First-principles data

NiSi<sub>16</sub>N<sub>31</sub> (space group R3) was studied in PBE0 (remark: the magnetic order is undecided), where its net magnetic moment μ equals 0.02 μ_B/atom.
Within r2SCAN, Hf<sub>4</sub>BN<sub>2</sub> (space group R-3m) is found to have an E<sub>form</sub> of -1.34 eV/atom.
the tetravanadium heptoxide(011) surface (space group P-1) (on: cation) was studied in r2SCAN+U, where its ΔE<sub>ads</sub>(CO) at a metal/metalloid cation site equals -0.82 eV, its ΔE<sub>ads</sub>(H<sub>2</sub>O) at a metal/metalloid cation site equals -1.20 eV and its adsorption energy difference (CO minus H<sub>2</sub>O) at a metal or metalloid cation site equals 0.38 eV.
A neutral Sn-site vacancy in BaRhSn (space group P4/nmm) (Sn-rich) was studied in r2SCAN, where its formation energy equals 1.94 eV.
Sr<sub>2</sub>Zn<sub>3</sub>Ge (space group Pmm2) was studied in r2SCAN+rVV10, where its incompressibility equals 47 GPa.
Within r2SCAN+rVV10, TlSe-type thallium indium ditelluride is found to have an elongation ratio of the Wulff shape of 1.86, a flatness of the equilibrium crystal habit of 1, a Wulff area ratio A<sub>hkl</sub>/A<sub>total</sub> for the dominant form of 38 %, a Wulff-averaged surface energy of 0.37 J m⁻², a ΔE<sub>f</sub> (5 nm particle) of -0.376 eV/atom and a sphericity of the Wulff shape of 0.92.
CdBeTe<sub>2</sub> (space group Pna2<sub>1</sub>) was studied in HSE06, where its calculated direct band gap equals 2.73 eV and its calculated energy gap including spin-orbit interaction equals 2.41 eV.
Ag<sub>4</sub>In (space group I4/m) was studied in r2SCAN, where its net magnetic moment μ equals 0.00 μ_B/atom.
The (110) surface of B2 LuZn (space group Pm-3m) was studied in RPBE, where its ΔE_N (RPBE) equals -1.45 eV.
Sr-åkermanite (strontium magnesium disilicate) was studied in r2SCAN, where its G equals 48 GPa and its E-modulus equals 123 GPa.
CaMgTi<sub>2</sub>O<sub>6</sub> (space group Pmc2<sub>1</sub>) was studied in r2SCAN, where its crystal density equals 4.03 g/cm³, its energy above the lowest-energy combination of other phases equals 65 meV/atom and its cohesive energy equals 6.30 eV/atom.
Within r2SCAN, scandium niobate (space group C2/c) is found to have an E<sub>form</sub> of -3.33 eV/atom.
Within r2SCAN+rVV10, the RbInTe<sub>2</sub>(110) surface (space group I4/mcm) is found to have a surface energy of 0.30 J m⁻².
The (102) surface of AgZn2InTe4 (space group I-42m) was studied in r2SCAN, where its E<sub>vac</sub> − E<sub>VBM</sub> equals 5.35 eV.
Within PBEsol, SrRu<sub>2</sub>As<sub>2</sub> (space group I4/mmm) is found to have a cell volume per atom of 19.0 Å3/atom.
Within r2SCAN+U, CoB2O4 (space group C2/c) is found to have a G of 104 GPa and an E-modulus of 265 GPa.